Calculated properties

Zr2RuGe2 (space group P4/mbm, tetragonal), point defect Ru_i^{0}, 30-atom cell, from the pure elements; HSE06 (remark: doubtful: it includes the strain energy of another functional's geometry); formation energy: 1.2 eV
ZrTa3C4 (space group I4/mmm, tetragonal), point defect Va_Zr^{0}, 32-atom cell, from the pure elements; PET-OMat-S (machine-learned potential); formation energy: 5.0 eV
HfSn3S5Se3 (space group Pm, monoclinic), point defect Va_S^{0} (site 2 of 5), 36-atom cell, from the pure elements; SOGGA11 (remark: doubtful: it includes the strain energy of another functional's geometry); formation energy: 2.3 eV
MgPtAu6 (space group C2/m, monoclinic), point defect Va_Mg^{0}, 32-atom cell, from the pure elements; PET-MAD-S 1.6 (machine-learned potential); formation energy: 2.6 eV
Ge6Si5C3 (space group Cm, monoclinic), point defect C_Ge^{0} (site 3 of 6), 28-atom cell, from the pure elements; rev-vdW-DF2 (remark: doubtful: it includes the strain energy of another functional's geometry); formation energy: 1.0 eV
ordered Mg0.25Cd0.25Zn0.5O (space group Cmmm, orthorhombic), point defect Va_Cd^{0}, 32-atom cell, from the pure elements; r2SCAN+D4; formation energy: 4.5 eV
NaCd2InS4 (space group I-42m, tetragonal), point defect In_Na^{0}, 32-atom cell, from the pure elements; PBEsol; formation energy: 2.4 eV
MoRh7 (space group Fm-3m), neutral Rh-on-Mo antisite, 32-atom cell, Mo-rich; PBEsol; formation energy: 0.8 eV
In3AlAs4 (space group I-42m), neutral In vacancy (site 1 of 2), 40-atom cell, from the pure elements; r2SCAN+D3(BJ)-ATM (remark: doubtful); formation energy: 4.2 eV
ordered PtS0.5Se1.5, point defect Va_Se^{0} (site 6 of 6) in a sheet, 36-atom cell, from the pure elements; PET-OMat-S (machine-learned potential); formation energy: 1.8 eV
K3Ag3Sb2 (space group R-3m), neutral Ag vacancy, 32-atom cell, from the pure elements; LDA (remark: doubtful: it includes the strain energy of another functional's geometry); formation energy: 1.0 eV
IrRh4Al5 (space group P4/mmm, tetragonal), point defect H_i^{0}, 40-atom cell, from the pure elements; HSE06 (remark: doubtful: it includes the strain energy of another functional's geometry); formation energy: 1.5 eV
HfPd2Si2 (space group I4/mmm, tetragonal), point defect Pd_Hf^{0}, 25-atom cell, from the pure elements; PBEsol; formation energy: 2.1 eV
Co2AuTe4 (space group I41/amd), neutral Te-on-Au antisite, 28-atom cell, from the pure elements; r2SCAN; formation energy: 1.9 eV
NaCaLuH6 (space group P-6, hexagonal), point defect Va_H^{0} (10-fold site), 27-atom cell, from the pure elements; r2SCAN; formation energy: 1.4 eV
Y2Ni4CuAs3 (space group P-4m2, tetragonal), point defect Ni_As^{0} (5-fold site), 30-atom cell, from the pure elements; optB88-vdW (remark: doubtful: it includes the strain energy of another functional's geometry); formation energy: 2.2 eV
Sr2CaPbTe4 (space group P2/m), neutral Te vacancy (next to 1 Ca, 2 Pb and 3 Sr), 32-atom cell, from the pure elements; PBEsol; formation energy: 3.1 eV
Y3Sc2GaN6 (space group Cm, monoclinic), point defect Sc_Y^{0} (site 3 of 3), 36-atom cell, from the pure elements; vdW-DF2 (remark: doubtful: it includes the strain energy of another functional's geometry); formation energy: -0.7 eV
KEuSiS4 (space group P2_1/m, monoclinic), point defect Va_S^{0} (site 1 of 3), 28-atom cell, from the pure elements; PET-OMat-S (machine-learned potential); formation energy: 0.5 eV
ordered Sn0.75Ge0.25SSe, point defect S_Se^{0} (site 3 of 4) in a sheet, 36-atom cell, from the pure elements; PET-MAD-S 1.6 (machine-learned potential); formation energy: -0.2 eV
Sn5Si2Ge7 (space group R3m, rhombohedral), point defect Va_Ge^{0} (site 2 of 7), 42-atom cell, from the pure elements; GAM (remark: doubtful: it includes the strain energy of another functional's geometry); formation energy: -0.5 eV
Ti3AsN (space group Cmcm, orthorhombic), point defect N_As^{0}, 30-atom cell, from the pure elements; HSE06 (remark: doubtful: it includes the strain energy of another functional's geometry); formation energy: 1.6 eV
Pb3SSe2 (space group P-1, triclinic), point defect Pb_i^{0}, 24-atom cell, from the pure elements; LDA; formation energy: 2.9 eV
Ag2IrF6 (space group P-31m, trigonal), point defect O_i^{0}, 27-atom cell, from the pure elements; LDA (remark: doubtful: it includes the strain energy of another functional's geometry); formation energy: -1.2 eV
Sc10In3Te3 (space group P-62m), neutral Sc-on-In antisite, 32-atom cell, from the pure elements; MACE-MPA-0 (machine-learned potential); formation energy: 1.7 eV
CuHgSI (space group Pna2_1, orthorhombic), point defect S_i^{0}, 32-atom cell, from the pure elements; r2SCAN+D4 (remark: doubtful: it includes the strain energy of another functional's geometry); formation energy: 1.0 eV
MgAg2TeSe4 (space group Imma, orthorhombic), point defect Se_Ag^{0} (site 1 of 2), 32-atom cell, from the pure elements; MS-PBEl (remark: doubtful: it includes the strain energy of another functional's geometry); formation energy: 0.4 eV
CaZn2P2 (space group P-3m1, trigonal), point defect Ca_Zn^{0}, 30-atom cell, from the pure elements; LDA (remark: doubtful: it includes the strain energy of another functional's geometry); formation energy: -0.9 eV
Ta3VN4 (space group P-6m2), neutral Ta-on-V antisite, 32-atom cell, from the pure elements; MS-B86bl; formation energy: -0.1 eV
MnFe4CoNi2 (space group P2/m, monoclinic), point defect Mn_Ni^{0}, 32-atom cell, from the pure elements; r2SCAN (remark: doubtful: it includes the strain energy of another functional's geometry); formation energy: 1.0 eV
MnPd14Ga (space group P4/mmm, tetragonal), point defect Mn_Pd^{0} (site 3 of 5), 32-atom cell, from the pure elements; r2SCAN+rVV10 (remark: doubtful: it includes the strain energy of another functional's geometry); formation energy: -1.3 eV
Mg4Ta3MnN8 (space group R-3m, rhombohedral), point defect Mg_Ta^{0}, 32-atom cell, from the pure elements; PBEsol; formation energy: 0.8 eV